Within HSE06, hexagonal La3Rh2In3(10-10) surface [P-62m] (t_film = 13.2 Å) is found to have a work function of 2.52 eV.

Within r2SCAN+D3(BJ), trigonal TaTi2SiC4(11-20) surface [P3m1] (t_film = 6.5 Å) is found to have a work function of 3.61 eV.

Within GGA-PBEsol, cubic Y6Al2O(111) surface [Fm-3m] (t_film = 5.5 Å) is found to have a work function of 3.64 eV.

Within HSE06, the (100) surface of Ta8Pt [I4/mmm] (4.8 Å film) is found to have a work function of 3.68 eV.

Within BLYP, rhombohedral WB2(11-20) surface [R-3m] (t_film = 9.0 Å) is found to have a work function of 4.65 eV.

orthorhombic PbSn2Te3(100) surface [Immm] (t_film = 6.7 Å) was studied in r²SCAN (remark: doubtful), where its work function equals 4.38 eV.

Within HISS, orthorhombic Sc2ZrCoCu2Al3(010) surface [Amm2] (t_film = 22.6 Å) is found to have a work function of 3.33 eV.

cubic HfPtNiIn(110) surface [F-43m] (t_film = 4.5 Å) was studied in GGA-PBEsol, where its work function equals 4.34 eV.

Within HSE12s, trigonal IrCo4Ni3(11-20) surface [P3m1] (t_film = 6.3 Å) (remark: doubtful) is found to have a work function of 4.09 eV.

Within r²SCAN, tetragonal InAu7Ge2(100) surface [I4/mmm] (t_film = 6.5 Å) (remark: doubtful: the cell's symmetry or starting geometry may have kept it from a lower structure) is found to have a work function of 4.69 eV.

hexagonal LuPtP(11-20) surface [P-6m2] (t_film = 6.1 Å) was studied in r²SCAN, where its work function equals 4.26 eV.

orthorhombic CrRu3(001) surface [Pmmn] (t_film = 9.2 Å) was studied in r2SCAN+rVV10, where its work function equals 4.74 eV.

hexagonal Mg2Ga(0001) surface [P63/mmc] (t_film = 7.2 Å) was studied in HSE12, where its work function equals 3.89 eV.

tetragonal ZrMo4(100) surface [I4/m] (t_film = 10.7 Å) was studied in HSE06, where its work function equals 4.31 eV.

Within HSE06, tetragonal Nb8Ru(101) surface [I4/mmm] (t_film = 9.2 Å) is found to have a work function of 3.64 eV.

The (110) surface of Ta2VW3 [P4/mmm] (4.5 Å film) was studied in r2SCAN+SOC, where its work function equals 4.72 eV.